Computed values

When the neutral Si vacancy in tantalum ruthenium silicide (TaRuSi) (Pnma, no. 62) (24 atoms per supercell) is calculated with optPBE-vdW, the mean density of states in a window of roughly ±0.4 eV centred on EF is 0.661 states/eV per atom.
We ran EV93 on Bi replacing Mn in manganese aluminum (P4/mmm, no. 123) (6.25% Bi-doped) and found that its mean density of states in a window of roughly ±0.4 eV centred on EF is 0.552 states/eV per atom, its spin polarization around the Fermi energy is -34.10 %, its M_tot per cell is 35.54 Bohr magnetons and its maximum local spin moment is 2.629 Bohr magnetons.
We ran AM05 on Zr2TaSiC4 (P3m1, no. 156) and found that its mean density of states in a window of roughly ±0.4 eV centred on EF is 0.320 states/eV per atom.
When a neutral Sb-on-Ga antisite (site 1 of 3) in Ga3NAsSb (Cm) (36-atom cell) is calculated with r²SCAN, the mean density of states in a window of roughly ±0.4 eV centred on EF is 0.155 states/eV per atom.
When Ga replacing In in intermetallic HfRuRhIn (F-43m, no. 216) (1 of 8 replaced) is calculated with optPBE-vdW, the mean density of states in a window of roughly ±0.4 eV centred on EF is 0.197 states/eV per atom.
We ran r2SCAN-L on the neutral Ba vacancy in barium gold zinc germanide (BaAuZn2Ge) (I4mm, no. 107) (25 atoms per supercell) and found that its mean density of states in a window of roughly ±0.4 eV centred on EF is 0.380 states/eV per atom.
When the neutral Si vacancy in CaPd2GeSi (P4/nmm, no. 129) (40 atoms per supercell) is calculated with GGA-PBEsol, the mean density of states in a window of roughly ±0.4 eV centred on EF is 0.477 states/eV per atom.
When Fe replacing Al (next to 6 Al and 6 Nb) in intermetallic Nb3Al5 (P4/mmm, no. 123) (1 of 20 replaced) is calculated with GGA-PBEsol, the mean density of states in a window of roughly ±0.4 eV centred on EF is 0.472 states/eV per atom, the spin polarization around the Fermi energy is -12.30 % and the maximum local spin moment is 1.822 Bohr magnetons.
We ran AM05 on intermetallic W3Mo (C2/m, no. 12) and found that its mean density of states in a window of roughly ±0.4 eV centred on EF is 0.518 states/eV per atom.
We ran r²SCAN on Zr3AlC2 MAX phase (P63/mmc) and found that its mean density of states in a window of roughly ±0.4 eV centred on EF is 0.275 states/eV per atom.
We ran HSE on Cu replacing Ni in L12 trinickel silicide (1 of 24 replaced) and found that its mean density of states in a window of roughly ±0.4 eV centred on EF is 0.264 states/eV per atom.
When intermetallic SrNi4In2 (I4/mcm, no. 140) is calculated with HSE, the mean density of states in a window of roughly ±0.4 eV centred on EF is 0.537 states/eV per atom.
When a neutral Ir-on-Si antisite defect (next to 3 Ir) in calcium iridium silicide (Ca3Ir2Si4) (C2/m, no. 12) (27 atoms per supercell) is calculated with LDA, the mean density of states in a window of roughly ±0.4 eV centred on EF is 0.474 states/eV per atom.
We ran GGA-PBEsol on S replacing P (site 4 of 4) in zirconium phosphide (Zr7P4) (P-1, no. 2) (1 of 16 replaced) and found that its mean density of states in a window of roughly ±0.4 eV centred on EF is 0.677 states/eV per atom.
When a neutral Ti-on-Co antisite defect in intermetallic Ti2CoAl (I4/mmm, no. 139) (32 atoms per supercell) is calculated with BEEF-vdW, the mean density of states in a window of roughly ±0.4 eV centred on EF is 1.109 states/eV per atom, the spin polarization around the Fermi energy is 2.85 %, the M_tot per cell is 3.452 Bohr magnetons and the maximum local spin moment is 0.721 Bohr magnetons.
When Pd replacing Pt (site 2 of 2) in intermetallic Pt3Ni5 (C2/m, no. 12) (1 of 9 replaced) is calculated with HSE03 (remark: doubtful: the cells may be in different spin or electronic states, so their differences needn't come from the stated change), the mean density of states in a window of roughly ±0.4 eV centred on EF is 0.313 states/eV per atom, the spin polarization around the Fermi energy is -12.86 %, the M_tot per cell is 16.54 Bohr magnetons and the maximum local spin moment is 1.197 Bohr magnetons.